Computed values

We ran r2SCAN on tetragonal YTaGe (P4/nmm) and found that its bulk elastic modulus is 112 GPa.
We ran r2SCAN on cubic Pr3TlN (Pm-3m) and found that its bulk elastic modulus is 78 GPa.
When orthorhombic LaSnH (Cmcm) is calculated with r2SCAN, the bulk elastic modulus is 66 GPa.
We ran r2SCAN+D4 on AlB15Se16 (Cm) and found that its bulk elastic modulus is 46 GPa.
We ran r2SCAN+rVV10 on Cr2UO6 (P-31m) and found that its bulk elastic modulus is 225 GPa.
When tetragonal Ti2VIn (P4/mmm) is calculated with r2SCAN+rVV10, the bulk elastic modulus is 117 GPa.
We ran r2SCAN on tetragonal Zr21S8 (I4/m) and found that its bulk elastic modulus is 126 GPa.
We ran r2SCAN on CeNiZn4 (P-6m2) and found that its bulk elastic modulus is 93 GPa.
We ran r2SCAN on orthorhombic Gd11ScAl20O48 (F222) and found that its bulk elastic modulus is 185 GPa.
We ran r2SCAN on Li2HfMoO6 (R3) and found that its bulk elastic modulus is 116 GPa.
We ran r2SCAN+rVV10 on orthorhombic CdAs2 (Pna2_1) and found that its bulk elastic modulus is 53 GPa.
We ran r2SCAN on CsFe2S3 (Cmcm) and found that its bulk elastic modulus is 17 GPa.
We ran r2SCAN on orthorhombic CaFe2SiC (Cmcm) and found that its bulk elastic modulus is 115 GPa.
When tetragonal LiEu2Al (P4/mmm) is calculated with r2SCAN+rVV10, the bulk elastic modulus is 24 GPa.
When benitoite-type BaSi4O9 is calculated with r2SCAN, the bulk elastic modulus is 147 GPa.
When orthorhombic Sc4GaTe (Pnma) is calculated with r2SCAN+rVV10, the bulk elastic modulus is 73 GPa.